Simulation summary

compound  system  functional  Hirshfeld atomic charge of In [e]  Hirshfeld charge on each CH3 ligand [e]  Hirshfeld partial charge of the N,N'-diisopropylacetamidinate (amd) ligand [e]
gaseous InMe2(iPr-amd)  name: (N,N'-diisopropylacetamidinato)dimethylindium  ωB97X-D3(BJ)  0.54  -0.20  -0.13